Calculated properties

crystal	case	functional	remark	result
protonolysis reaction Hf(OH)Cl<sub>3</sub>(g) + H<sub>2</sub>O(g) → Hf(OH)<sub>2</sub>Cl<sub>2</sub>(g) + HCl(g)	-	transition-state theory with Eckart tunneling on PBE0-D3(BJ)//ωB97X-D3(BJ)	the same calculation in ωB97M-V missed its lab check on rates	decadic logarithm of the reaction rate constant in cm³ per molecule per second at 100 °C in the high-pressure limit -15.6; decadic logarithm of the reaction rate constant in cm³ per molecule per second at 200 °C in the high-pressure limit -15.0; decadic logarithm of the reaction rate constant in cm³ per molecule per second at 300 °C in the high-pressure limit -14.6; decadic logarithm of the reaction rate constant in cm³ per molecule per second at 400 °C in the high-pressure limit -14.2
gas-phase silylation Rh(hfac)(CO)2 + SiHCl3 → Rh(SiCl3)(CO)2 + Hhfac	Hhfac: hexafluoroacetylacetone (enol), hfac: hexafluoroacetylacetonate	transition-state theory with Eckart tunneling on PBE0-D3(BJ)//ωB97X-D3(BJ)	not checked against measurements	decadic logarithm of the reaction rate constant in cm³ per molecule per second at 100 °C in the high-pressure limit -26.9; decadic logarithm of the reaction rate constant in cm³ per molecule per second at 200 °C in the high-pressure limit -24.4; decadic logarithm of the reaction rate constant in cm³ per molecule per second at 300 °C in the high-pressure limit -22.7; decadic logarithm of the reaction rate constant in cm³ per molecule per second at 400 °C in the high-pressure limit -21.5
gas-phase abstraction pathway from Zn(C<sub>2</sub>H<sub>5</sub>)<sub>2</sub> + NH<sub>2</sub> to Zn(C<sub>2</sub>H<sub>4</sub>)(C<sub>2</sub>H<sub>5</sub>) + NH<sub>3</sub>	-	transition-state theory with Eckart tunneling on CCSD(T)//ωB97X-D3(BJ)	this method's rates of abstraction were about tenfold off measurements; overstated, as the saddle lies below the reactants; its basis overbinds saddles with such heavy atoms, so the barrier is probably too low	decadic logarithm of the reaction rate constant in cm³ per molecule per second at 100 °C in the high-pressure limit -11.4; decadic logarithm of the reaction rate constant in cm³ per molecule per second at 200 °C in the high-pressure limit -11.8; decadic logarithm of the reaction rate constant in cm³ per molecule per second at 300 °C in the high-pressure limit -12.1; decadic logarithm of the reaction rate constant in cm³ per molecule per second at 400 °C in the high-pressure limit -12.2
gas-phase protolysis MoH2Cp2 + CH3CH(CH3)OH → MoH(CH3CH(CH3)O)Cp2 + H2	-	transition-state theory with Eckart tunneling on PW6B95-D3(BJ)//ωB97X-D3(BJ)	the same calculation in ωB97M-V missed its lab check on rates	decadic logarithm of the reaction rate constant in cm³ per molecule per second at 100 °C in the high-pressure limit -45.6; decadic logarithm of the reaction rate constant in cm³ per molecule per second at 200 °C in the high-pressure limit -39.3; decadic logarithm of the reaction rate constant in cm³ per molecule per second at 300 °C in the high-pressure limit -35.0; decadic logarithm of the reaction rate constant in cm³ per molecule per second at 400 °C in the high-pressure limit -32.0
gas-phase protonolysis WOF<sub>4</sub> + HN(CH<sub>3</sub>)<sub>2</sub> → WO(N(CH<sub>3</sub>)<sub>2</sub>)F<sub>3</sub> + HF	-	transition-state theory with Eckart tunneling on PBE0-D3(BJ)//ωB97X-D3(BJ)	the same calculation in ωB97M-V missed its lab check on rates	decadic logarithm of the reaction rate constant in cm³ per molecule per second at 100 °C in the high-pressure limit -17.6; decadic logarithm of the reaction rate constant in cm³ per molecule per second at 200 °C in the high-pressure limit -16.8; decadic logarithm of the reaction rate constant in cm³ per molecule per second at 300 °C in the high-pressure limit -16.2; decadic logarithm of the reaction rate constant in cm³ per molecule per second at 400 °C in the high-pressure limit -15.8
gas-phase abstraction pathway from MoOCl<sub>3</sub> + SiCl<sub>3</sub> to MoOCl<sub>2</sub> + SiCl<sub>4</sub>	-	transition-state theory with Eckart tunneling on CCSD(T)//ωB97X-D3(BJ)	not checked against measurements; overstated, as the saddle lies below the reactants; its basis overbinds saddles with such heavy atoms, so the barrier is probably too low	decadic logarithm of the reaction rate constant in cm³ per molecule per second at 100 °C in the high-pressure limit -10.5; decadic logarithm of the reaction rate constant in cm³ per molecule per second at 200 °C in the high-pressure limit -11.6; decadic logarithm of the reaction rate constant in cm³ per molecule per second at 300 °C in the high-pressure limit -12.4; decadic logarithm of the reaction rate constant in cm³ per molecule per second at 400 °C in the high-pressure limit -12.9
gas-phase reaction between Nb(CH<sub>3</sub>)<sub>3</sub>Cl<sub>2</sub> and atomic H yielding Nb(CH<sub>2</sub>)(CH<sub>3</sub>)<sub>2</sub>Cl<sub>2</sub> and H<sub>2</sub> by abstraction	-	transition-state theory with Eckart tunneling on r2SCAN-D4//ωB97X-D3(BJ)	not checked against measurements	decadic logarithm of the reaction rate constant in cm³ per molecule per second at 100 °C in the high-pressure limit -10.0; decadic logarithm of the reaction rate constant in cm³ per molecule per second at 200 °C in the high-pressure limit -10.0; decadic logarithm of the reaction rate constant in cm³ per molecule per second at 300 °C in the high-pressure limit -10.0; decadic logarithm of the reaction rate constant in cm³ per molecule per second at 400 °C in the high-pressure limit -10.0
protonolysis reaction Ga(C<sub>2</sub>H<sub>5</sub>)<sub>2</sub>(NH<sub>2</sub>)(g) + NH<sub>3</sub>(g) → Ga(C<sub>2</sub>H<sub>5</sub>)(NH<sub>2</sub>)<sub>2</sub>(g) + C<sub>2</sub>H<sub>6</sub>(g)	-	transition-state theory with Eckart tunneling on PBE0-D3(BJ)//ωB97X-D3(BJ)	the same calculation in ωB97M-V missed its lab check on rates	decadic logarithm of the reaction rate constant in cm³ per molecule per second at 100 °C in the high-pressure limit -23.8; decadic logarithm of the reaction rate constant in cm³ per molecule per second at 200 °C in the high-pressure limit -21.7; decadic logarithm of the reaction rate constant in cm³ per molecule per second at 300 °C in the high-pressure limit -20.2; decadic logarithm of the reaction rate constant in cm³ per molecule per second at 400 °C in the high-pressure limit -19.1
gas-phase oxidative addition of CH<sub>3</sub>OH to Rh(CH<sub>2</sub>CHCH<sub>2</sub>)(CO) to form RhH(CH<sub>2</sub>CHCH<sub>2</sub>)(CH<sub>3</sub>O)(CO)	-	transition-state theory with Eckart tunneling on PW6B95-D3(BJ)//ωB97X-D3(BJ)	the same calculation in ωB97M-V missed its lab check on rates; may be far slower at low pressure	decadic logarithm of the reaction rate constant in cm³ per molecule per second at 100 °C in the high-pressure limit -22.2; decadic logarithm of the reaction rate constant in cm³ per molecule per second at 200 °C in the high-pressure limit -20.6; decadic logarithm of the reaction rate constant in cm³ per molecule per second at 300 °C in the high-pressure limit -19.5; decadic logarithm of the reaction rate constant in cm³ per molecule per second at 400 °C in the high-pressure limit -18.8
protonolysis reaction Ta(CH<sub>3</sub>O)<sub>5</sub>(g) + HI(g) → Ta(CH<sub>3</sub>O)<sub>4</sub>I(g) + CH<sub>3</sub>OH(g)	-	transition-state theory with Eckart tunneling on PBE0-D3(BJ)//ωB97X-D3(BJ)	the same calculation in ωB97M-V missed its lab check on rates; a lower saddle may exist; overstated, as the saddle lies below the reactants	decadic logarithm of the reaction rate constant in cm³ per molecule per second at 100 °C in the high-pressure limit -11.2; decadic logarithm of the reaction rate constant in cm³ per molecule per second at 200 °C in the high-pressure limit -11.8; decadic logarithm of the reaction rate constant in cm³ per molecule per second at 300 °C in the high-pressure limit -12.2; decadic logarithm of the reaction rate constant in cm³ per molecule per second at 400 °C in the high-pressure limit -12.5
gas-phase protolysis Rh(EtCp)(chd) + HCl → Rh(chd)Cl + EtCpH	EtCpH: 1-ethylcyclopentadiene, chd: 1,3-cyclohexadiene	transition-state theory with Eckart tunneling on PW6B95-D3(BJ)//ωB97X-D3(BJ)	the same calculation in ωB97M-V missed its lab check on rates	decadic logarithm of the reaction rate constant in cm³ per molecule per second at 100 °C in the high-pressure limit -25.3; decadic logarithm of the reaction rate constant in cm³ per molecule per second at 200 °C in the high-pressure limit -22.8; decadic logarithm of the reaction rate constant in cm³ per molecule per second at 300 °C in the high-pressure limit -21.2; decadic logarithm of the reaction rate constant in cm³ per molecule per second at 400 °C in the high-pressure limit -20.0
protonolysis reaction Rh(CH<sub>2</sub>CHCH<sub>2</sub>)(CO)<sub>2</sub>(g) + HBr(g) → RhBr(CO)<sub>2</sub>(g) + CH<sub>3</sub>CHCH<sub>2</sub>(g)	-	transition-state theory with Eckart tunneling on PBE0-D3(BJ)//ωB97X-D3(BJ)	the same calculation in ωB97M-V missed its lab check on rates	decadic logarithm of the reaction rate constant in cm³ per molecule per second at 100 °C in the high-pressure limit -18.3; decadic logarithm of the reaction rate constant in cm³ per molecule per second at 200 °C in the high-pressure limit -17.3; decadic logarithm of the reaction rate constant in cm³ per molecule per second at 300 °C in the high-pressure limit -16.6; decadic logarithm of the reaction rate constant in cm³ per molecule per second at 400 °C in the high-pressure limit -16.1
the gas-phase reaction Ru(C2H5)Cp(CO)2 + Si(OH)(OSiH3)3 → Ru(OSi(OSiH3)3)Cp(CO)2 + C2H6	second reactant: a molecular model of a lone silanol; surface modeled: silica	transition-state theory with Eckart tunneling on r2SCAN-D4//ωB97X-D3(BJ)	not checked against measurements; a lower saddle may exist	decadic logarithm of the reaction rate constant in cm³ per molecule per second at 100 °C in the high-pressure limit -35.0; decadic logarithm of the reaction rate constant in cm³ per molecule per second at 200 °C in the high-pressure limit -31.2; decadic logarithm of the reaction rate constant in cm³ per molecule per second at 300 °C in the high-pressure limit -28.8; decadic logarithm of the reaction rate constant in cm³ per molecule per second at 400 °C in the high-pressure limit -27.0
the gas-phase oxidative addition Mo(CH2CHCHCH2)2 + NH3 → MoH(CH2CHCHCH2)2(NH2)	-	transition-state theory with Eckart tunneling on ωB97M-V//ωB97X-D3(BJ)	this method missed its lab check on rates; needs a change of spin, so may be far slower; another path, which needs no crossing of spins, may set the rate; may be far slower at low pressure	decadic logarithm of the infinite-pressure rate coefficient in cm³ s⁻¹ molecule⁻¹ for the singlet route at 100 °C -18.0; decadic logarithm of the infinite-pressure rate coefficient in cm³ s⁻¹ molecule⁻¹ for the singlet route at 200 °C -17.4; decadic logarithm of the infinite-pressure rate coefficient in cm³ s⁻¹ molecule⁻¹ for the singlet route at 300 °C -17.0; decadic logarithm of the infinite-pressure rate coefficient in cm³ s⁻¹ molecule⁻¹ for the singlet route at 400 °C -16.6
metathesis reaction SiCl(CH<sub>3</sub>)<sub>3</sub> + GeH<sub>4</sub> → SiH(CH<sub>3</sub>)<sub>3</sub> + GeH<sub>3</sub>Cl in the gas phase	-	transition-state theory with Eckart tunneling on r2SCAN-D4//ωB97X-D3(BJ)	not checked against measurements	decadic logarithm of the reaction rate constant in cm³ per molecule per second at 100 °C in the high-pressure limit -41.9; decadic logarithm of the reaction rate constant in cm³ per molecule per second at 200 °C in the high-pressure limit -35.7; decadic logarithm of the reaction rate constant in cm³ per molecule per second at 300 °C in the high-pressure limit -31.7; decadic logarithm of the reaction rate constant in cm³ per molecule per second at 400 °C in the high-pressure limit -28.9
metathesis reaction IrCl(CO)<sub>3</sub> + SiH(CH<sub>3</sub>)<sub>3</sub> → IrH(CO)<sub>3</sub> + SiCl(CH<sub>3</sub>)<sub>3</sub> in the gas phase	-	transition-state theory with Eckart tunneling on PBE0-D3(BJ)//ωB97X-D3(BJ)	not checked against measurements	decadic logarithm of the reaction rate constant in cm³ per molecule per second at 100 °C in the high-pressure limit -19.6; decadic logarithm of the reaction rate constant in cm³ per molecule per second at 200 °C in the high-pressure limit -18.8; decadic logarithm of the reaction rate constant in cm³ per molecule per second at 300 °C in the high-pressure limit -18.2; decadic logarithm of the reaction rate constant in cm³ per molecule per second at 400 °C in the high-pressure limit -17.8
gas-phase oxidative addition Rh(C<sub>2</sub>H<sub>4</sub>)(acac) + HF → RhH(C<sub>2</sub>H<sub>4</sub>)(acac)F	acac: acetylacetonate	transition-state theory with Eckart tunneling on r2SCAN-D4//ωB97X-D3(BJ)	the same calculation in ωB97M-V missed its lab check on rates; may be far slower at low pressure	decadic logarithm of the reaction rate constant in cm³ per molecule per second at 100 °C in the high-pressure limit -10.0; decadic logarithm of the reaction rate constant in cm³ per molecule per second at 200 °C in the high-pressure limit -10.6; decadic logarithm of the reaction rate constant in cm³ per molecule per second at 300 °C in the high-pressure limit -11.0; decadic logarithm of the reaction rate constant in cm³ per molecule per second at 400 °C in the high-pressure limit -11.3
protonolysis reaction In(CH<sub>3</sub>)<sub>2</sub>Cl(g) + HCl(g) → In(CH<sub>3</sub>)Cl<sub>2</sub>(g) + CH<sub>4</sub>(g)	-	transition-state theory with Eckart tunneling on CCSD(T)//ωB97X-D3(BJ)	the same calculation in ωB97M-V missed its lab check on rates; its basis overbinds saddles with such heavy atoms, so the barrier is probably too low	decadic logarithm of the reaction rate constant in cm³ per molecule per second at 100 °C in the high-pressure limit -18.5; decadic logarithm of the reaction rate constant in cm³ per molecule per second at 200 °C in the high-pressure limit -17.3; decadic logarithm of the reaction rate constant in cm³ per molecule per second at 300 °C in the high-pressure limit -16.5; decadic logarithm of the reaction rate constant in cm³ per molecule per second at 400 °C in the high-pressure limit -16.0
gas-phase protonolysis MoOCl<sub>4</sub> + CH<sub>3</sub>C(O)OH → MoO(CH<sub>3</sub>C(O)O)Cl<sub>3</sub> + HCl	-	transition-state theory with Eckart tunneling on r2SCAN-D4//ωB97X-D3(BJ)	the same calculation in ωB97M-V missed its lab check on rates; overstated, as the saddle lies below the reactants	decadic logarithm of the reaction rate constant in cm³ per molecule per second at 100 °C in the high-pressure limit -13.0; decadic logarithm of the reaction rate constant in cm³ per molecule per second at 200 °C in the high-pressure limit -13.3; decadic logarithm of the reaction rate constant in cm³ per molecule per second at 300 °C in the high-pressure limit -13.5; decadic logarithm of the reaction rate constant in cm³ per molecule per second at 400 °C in the high-pressure limit -13.6
formation of Si(CH<sub>3</sub>)<sub>3</sub>(N(CH<sub>3</sub>)<sub>2</sub>) and SiH<sub>3</sub>CH<sub>3</sub> from Si(CH<sub>3</sub>)<sub>4</sub> and SiH<sub>3</sub>N(CH<sub>3</sub>)<sub>2</sub> by gas-phase ligand exchange	-	transition-state theory with Eckart tunneling on PBE0-D3(BJ)//ωB97X-D3(BJ)	not checked against measurements	decadic logarithm of the reaction rate constant in cm³ per molecule per second at 100 °C in the high-pressure limit -46.2; decadic logarithm of the reaction rate constant in cm³ per molecule per second at 200 °C in the high-pressure limit -39.9; decadic logarithm of the reaction rate constant in cm³ per molecule per second at 300 °C in the high-pressure limit -35.8; decadic logarithm of the reaction rate constant in cm³ per molecule per second at 400 °C in the high-pressure limit -32.9
gas-phase reaction of the precursor Ir(hfac)(CO)<sub>2</sub> with the co-reactant HCl, giving IrH(hfac)Cl(CO)<sub>2</sub> by oxidative addition	hfac: hexafluoroacetylacetonate	transition-state theory with Eckart tunneling on ωB97M-V//ωB97X-D3(BJ)	this method missed its lab check on rates; may be far slower at low pressure	decadic logarithm of the reaction rate constant in cm³ per molecule per second at 100 °C in the high-pressure limit -24.7; decadic logarithm of the reaction rate constant in cm³ per molecule per second at 200 °C in the high-pressure limit -22.2; decadic logarithm of the reaction rate constant in cm³ per molecule per second at 300 °C in the high-pressure limit -20.6; decadic logarithm of the reaction rate constant in cm³ per molecule per second at 400 °C in the high-pressure limit -19.4
the gas-phase ligand exchange ZnCl2 + SiH(CH3)3 → ZnHCl + SiCl(CH3)3	-	transition-state theory with Eckart tunneling on ωB97M-V//ωB97X-D3(BJ)	not checked against measurements	decadic logarithm of the reaction rate constant in cm³ per molecule per second at 100 °C in the high-pressure limit -24.4; decadic logarithm of the reaction rate constant in cm³ per molecule per second at 200 °C in the high-pressure limit -22.1; decadic logarithm of the reaction rate constant in cm³ per molecule per second at 300 °C in the high-pressure limit -20.6; decadic logarithm of the reaction rate constant in cm³ per molecule per second at 400 °C in the high-pressure limit -19.5
gas-phase protolysis SiH3N(CH3)2 + HN(CH3)2 → SiH2(N(CH3)2)2 + H2	-	transition-state theory with Eckart tunneling on ωB97M-V//ωB97X-D3(BJ)	this method missed its lab check on rates	decadic logarithm of the reaction rate constant in cm³ per molecule per second at 100 °C in the high-pressure limit -31.6; decadic logarithm of the reaction rate constant in cm³ per molecule per second at 200 °C in the high-pressure limit -28.3; decadic logarithm of the reaction rate constant in cm³ per molecule per second at 300 °C in the high-pressure limit -26.1; decadic logarithm of the reaction rate constant in cm³ per molecule per second at 400 °C in the high-pressure limit -24.4
metathesis reaction WOF<sub>4</sub> + In(CH<sub>3</sub>)<sub>3</sub> → WO(CH<sub>3</sub>)F<sub>3</sub> + In(CH<sub>3</sub>)<sub>2</sub>F in the gas phase	-	transition-state theory with Eckart tunneling on PW6B95-D3(BJ)//ωB97X-D3(BJ)	not checked against measurements	decadic logarithm of the reaction rate constant in cm³ per molecule per second at 100 °C in the high-pressure limit -16.2; decadic logarithm of the reaction rate constant in cm³ per molecule per second at 200 °C in the high-pressure limit -16.0; decadic logarithm of the reaction rate constant in cm³ per molecule per second at 300 °C in the high-pressure limit -15.8; decadic logarithm of the reaction rate constant in cm³ per molecule per second at 400 °C in the high-pressure limit -15.6